DFT results

Within r2SCAN+U, the (0001) face of NiGeO3 (space group R-3) is found to have a surface energy σ of 1.1 J m⁻².
The point defect Pb(Sn) in SnZrO4 (space group Cmmm) was studied in r2SCAN, against HSE06's band edges, where its donor ionisation energy (EC − ED) equals 3.63 eV, its acceptor energy level EA measured from the top of the valence band equals 3.18 eV and its trap depth of the deepest defect level, relative to the nearest band edge equals 0.71 eV.
Within r2SCAN meta-GGA, GaPt3La2Si4 (space group Ibam) is found to have a bulk elastic modulus of 135 GPa.
TiScN2 (space group R-3m) was studied in r2SCAN+rVV10, where its formation energy equals -2.1 eV/atom.
Within r2SCAN meta-GGA, AuSr2Sb (space group Fm-3m) is found to have a V/N of 31 Å^3/atom.
Within r2SCAN+rVV10, the (101) surface of Ca2NbO4 (space group Pbam) is found to have a surface energy σ of 1.1 J m⁻².
Within DFT (PBEsol), BaHf(BO3)2 (space group R-3c) is found to have a formation energy of -3.0 eV/atom.
Within r2SCAN+rVV10, CaZrO3 (calcium zirconate) (space group Cmcm) is found to have a magnetization M of 0.0 μB/atom.
The (112) face of NiCoZr (space group Imma) was studied in r2SCAN meta-GGA, where its surface energy σ equals 2.3 J m⁻².
Ni2MgLa (space group Pmma) was studied in r2SCAN meta-GGA, where its magnetization M equals 0.0 μB/atom.
The (11-20) surface of Ta2Nb3Mo2 (space group R-3m) was studied in r2SCAN meta-GGA, where its vacuum work function equals 4.6 eV.
Bi2GeO5 (space group Cmc21) was studied in r2SCAN meta-GGA, where its equilibrium morphology flatness equals 1 and its area-averaged γ of the equilibrium crystal shape (ECS) equals 0.777 J m⁻².
Within r2SCAN meta-GGA, the (011) face of ZnP2 (zinc diphosphide) (space group Imm2) is found to have a surface energy σ of 0.5 J m⁻².
Ti3PtN2 (space group P63/mmc) was studied in r2SCAN meta-GGA, where its modulus of rigidity (G) equals 115 GPa and its modulus of elasticity in tension equals 298 GPa.
Within r2SCAN+rVV10, AgAsO3 (space group R-3) is found to have a magnetization M of 0.0 μB/atom.
Within r2SCAN meta-GGA, Mg3Ca4Sr2Ba3Si6O24 (space group P3) is found to have a modulus of rigidity (G) of 66 GPa and a modulus of elasticity in tension of 166 GPa.